Compound; Symmetry; System; Method; Remark; Result
previously adsorbate-free noncrystalline Al2O3 surface in which 9.9 oxygen atoms per nm² have been exchanged for sulfur; -; 1.11 nm² cell; HSE06//r²SCAN+rVV10; "a rebuilt layer, which a real surface needn't reach; one patch of a glass that a learned potential made; the slab may be too thin"; "highest occupied state of the slab's upper half relative to the vacuum level -7.43 eV; LUMO level of the upper half of the slab relative to vacuum -4.46 eV"
cubic boron arsenide; F-43m; Na(B) defect, charge -2, Na relaxed off the site, like an interstitial beside a vacancy, no free-carrier scattering, 1e20 defects/cm³; HSE06 (partly with r²SCAN force constants) + T-matrix and Boltzmann transport; "the same calculation in r2SCAN missed its lab check on dopants that give free carriers; from a small supercell, whose images affect the defect strongly; rough, as a distortion around the defect is nearly unstable"; "lattice thermal conductivity κL at 300 K in the mass-only approximation for defect scattering 1160 W/(m K); κL (300 K, defect IFC perturbation only) 98.6 W/(m K)"
dangling bond on a Ga atom back-bonded to two As and one O, near the interface between Al2O3 and GaAs(001) terminated by Ga; -; 0.8 Å into the GaAs from interface 1, the upper cation-terminated (001) face of GaAs against Al2O3, total charge 0, reaction: among the atoms of Ga-H + H′2, a step that breaks Al-H and H-H and forms Ga-H and H-H; r²SCAN; "one path at one site in one model; not checked against measurements"; final-state energy minus the summed energies of the separate neutral passivated site and gas-phase H2 molecule 0.66 eV
tungsten (110) (clean starting surface, added fluorine coverage 4.7 nm⁻²); -; recoil ejection of WF from the surface, kick along the outward normal to the group WF as a whole with ligands that it shared with its neighbours, which has 10 W-W, 1 W-F and 1 F-W bonds to the surface and whose W lies 1.52 Å below the highest atom, 0.85 nm² cell at 0 K; r²SCAN; -; "pre-kick average length of its W-W surface bonds 2.92 Å; W–F bond length to the surface before the recoil 2.48 Å; F–W bond length to the surface before the recoil 2.10 Å; W-F interatomic distance within the group, before the kick 2.13 Å; total Bader charge of the group before recoil -0.36 e; Bader charge on the kicked W atom before the kick 0.32 e"
a-GaZnO (Ga:Zn = 5:1); -; "O atom (bonded to 2 Ga and 2 Zn; to 1 Ga and 2 Zn without the defect; 3.89 Å from the defect) at an O vacancy holding two H (charge +2; as one H on metal and a hydroxyl; the missing O was bonded to 3 Ga; nearest metals Ga at 1.6 Å, Ga at 2.6 Å, Ga at 3.0 Å, Ga at 3.3 Å and Ga at 3.3 Å)"; HSE06 on r²SCAN geometries; "such values missed their lab check; a learned potential made the glass"; ¹⁷O quadrupole coupling constant (C_Q) 5.02 MHz
Cl substituting for Sc at the metastable form of the coincidence interface of Al3Sc(111) with N-terminated wurtzite AlN(000-1); -; one solute atom per 1.16 nm², matched at 4:13 surface cells, rotated by 13.9°, AlN strained by 3.2% and 3.2%; r²SCAN; "this method missed its lab check; an idealized interface, with no sites tried inside the AlN; the clean interface may be only metastable; the conductor would break within itself first; the fracture surfaces are metastable; includes a transfer of charge that parted faces wouldn't have"; "Δ(2γ_int) per solute atom in the Rice-Wang model, solute on the AlN fracture surface (negative = embrittling) -0.25 eV; solute-induced change in the work of separation per unit area, with the solute left on the AlN fracture surface -0.03 J/m2"
a-InGaO (In:Ga = 1:2); -; "O atom (bonded to 2 In and 2 Ga; 2.97 Å from the defect) at an O vacancy holding one H (charge -1; as H on metal; the missing O was bonded to 3 Ga; nearest metals Ga at 1.9 Å, Ga at 2.1 Å, Ga at 2.4 Å, Ga at 2.7 Å and Ga at 3.4 Å)"; HSE06 on r²SCAN geometries; "such values missed their lab check; a learned potential made the glass; it may ionize in a larger cell; metals trap two of the electrons, and in HSE06 such forms are almost never as stable as charge +1"; ¹⁷O quadrupole coupling constant (C_Q) 3.28 MHz
amorphous SiO2 surface model (OH coverage = 4.1 nm⁻²); -; band of the O-H stretch of hydrogen-bonded OH bonded to Si (one mode per cell) at the reacting site before the step O-H* + O-Ru(C5H5)* → (O)2Ru* + CpH (earlier: RuCp2 binds at O-H and loses Cp as CpH), 1.5 nm² cell; rev-vdW-DF2; one small patch, and a learned potential made the glass; average bond length for the stretching mode 0.988 Å
zinc-blende InP; F-43m; P on In's site next to Sn on In's site, charge +1, Cs symmetry, local vibrational mode: the 11th highest of 11, in a phonon gap; r²SCAN; its lab check passed, but had no case like this; harm. freq. 190 1/cm
pristine molybdenum (110) substrate; -; C atom (bonded to N and 3 C) of intact adsorbed Ta(NtBu)(NEt2)3, coverage 0.65 per nm²; r²SCAN ΔSCF on r²SCAN+rVV10 geometries; not checked against measurements; "core-level C 1s binding-energy shift (relative to C bonded to N and 3 C in gaseous Ta(NtBu)(NEt2)3, after adding the adsorbate-free surface's work function) 0.08 eV; initial-state part of the C 1s shift (relative to C bonded to N and 3 C in gaseous Ta(NtBu)(NEt2)3, after adding the adsorbate-free surface's work function) 1.99 eV; final-state (screening) part of the C 1s shift (relative to C bonded to N and 3 C in gaseous Ta(NtBu)(NEt2)3, after adding the adsorbate-free surface's work function) -1.91 eV"
pristine copper (111) surface; -; one impact of a neutral 25 eV Kr atom, incident along the normal, on a line that passes 0.71 Å from Cu at the top and 1.90 Å from Cu at the top, slab at 0 K; r²SCAN molecular dynamics; "not checked against measurements; one trajectory, not a mean"; final number of broken substrate bonds 0.00
amorphous HfO2 with 6.7 OH per nm²; -; etch step *Hf + *OH + HF(g) + HF(g) → *Hf-F + HF(g) + H2O(g) (HF turning OH into H2O, with a second HF as the proton's relay), 1.19 nm² cell; r²SCAN+rVV10; "not checked against measurements; one patch of a glass that a learned potential made"; "E_coads of both molecules before reaction (negative if bound) -1.54 eV; ΔEr from isolated reactants to desorbed products 0.49 eV; best-site net reaction energy including product desorption, relative to the separated reactants -0.75 eV; ΔE from separated reactants to adsorbed products, prior to desorption -1.57 eV"
a-InZnO (In:Zn = 5:1); -; In atom (bonded to 6 O at 2.16 to 2.27 Å), defect-free, quenched sample 3; LAK on r²SCAN geometries; "such values missed their lab check, which had only other elements; a learned potential made the glass"; ¹¹⁵In NQCC (C_Q) 116 MHz
4H-silicon carbide; -; (Mg(Si) + V(C)) complex, 4H polytype, charge 0, on the C site with 4 Si at 1.88 to 1.90 Å and the Si site with 4 C at 1.88 to 1.89 Å, atom: Mg with 3 C at 2.08 to 2.10 Å, part of the defect; r²SCAN; the vacancy's electrons may be shared out unevenly; Mg Bader charge q (ground state) 1.56 e
HfSiO4; I41/amd; F on O's site next to Si on Hf's site, in its lowest form at each charge; HSE06; not checked against measurements; "(-/0) level relative to the valence band maximum 5.08 eV; linear pressure coefficient of ε(0/-1) − E_VBM 40 meV/GPa; d[EC − ε(0/-1)]/dP -16 meV/GPa"
β-silicon nitride; P6_3/m; (Ge(Si) + Mg(Si)) complex, charge -1, Cs symmetry; r²SCAN; -; "mean Mg–N distance (defect Mg to 4 N neighbours) 1.936 Å; net integrated spin magnetization 1 μB"
formation of [MoO(HPO4)(H2O)4] and H2O from [Mo(OH)4(H2O)2] and H3PO4 in aqueous solution; -; ligand, in any protonation state: phosphate; r²SCAN-D4/SMD//B3LYP-D4 with no outer waters; not checked against measurements, and ωB97M-V/SMD's mean absolute error on binding constants is 9.3 log units; logarithmic equilibrium constant log K at 25 °C 3.1
BiSbTe3; P2/m; Pb(Bi) defect, an ordered alloy; DD-RSH-CAM; -; "nearest-neighbour Pb–Te distance, charge state -1 3.14 Å; Pb off-site displacement, q = -1 0.04 Å"
2H-aluminum nitride; -; Al(N) defect, net spin 3 μB at charge +1 and 2 μB at charge 0; HISS; such values missed their lab check; free-to-bound emission linewidth at 0 K (hole capture in charge state 0) 0.50 eV
CF2/zb-ZnS(110) (clean); -; coverage 0.82 per nm², intact; r²SCAN+rVV10; "this method missed its lab check; a bond of the surface opens"; adsorption energy E_ads (negative = exothermic) -0.96 eV
a-GaZnO (Ga:Zn = 2:1); -; "Zn atom (neighbours O at 1.95, 1.96 and 2.10 Å; H at 1.64 Å; nearest metal Ga at 2.91 Å; 1.64 Å from the defect) at an O vacancy holding one H (charge +1; as H on metal; the missing O was bonded to 2 Ga and 1 Zn; nearest metals Ga at 1.6 Å, Zn at 1.9 Å, Ga at 2.1 Å, Zn at 3.4 Å and Zn at 3.7 Å)"; r²SCAN ΔSCF; "not checked against measurements; a learned potential made the glass; without the cell's charged background, about 0.2 eV higher per unit of positive charge"; Zn 2p core-level binding energy shift relative to the Zn average in the defect-free film -0.03 eV
wurtzite ZnO doped with Y (12.5% of cation sites), charge-compensated by cation vacancies (6.25% of cation sites); -; stress-free, one quasi-random Zn39Y6O48 cell; PBEsol; not checked against measurements; "lattice constant a 3.253 Å; lattice parameter c 5.236 Å"
amorphous indium gallium zinc oxide with an atomic ratio of In:Ga:Zn = 4:1:1; -; "Ga atom (neighbours O at 1.81, 1.85 and 1.87 Å; nearest metal Zn at 2.67 Å; 1.96 Å from the defect) with the most spin in its sphere at an O vacancy (charge +1; the missing O was bonded to 2 In, 1 Ga and 1 Zn; nearest metals Zn at 1.9 Å, Ga at 2.0 Å, In at 2.5 Å, In at 2.7 Å and Ga at 3.2 Å)"; r²SCAN; "a learned potential made the glass; the structure isn't a minimum in HSE06; this form is never the stable one in HSE06"; "s-channel spin population in the atom's projector augmented-wave sphere 0.061 electrons; p-electron spin moment of the atom within its PAW sphere 0.101 electrons; d contribution to the atomic spin moment inside the PAW sphere 0.008 electrons"
Ta4N3; I4/mmm; Cr(Ta) defect, vacancy-ordered rock-salt structure, the lowest of the inequivalent sites; RPBE on r²SCAN geometries; not checked against measurements; defect formation energy of dissolved Cr, chemical potentials fixed by bulk Cr and bulk Ta 1.07 eV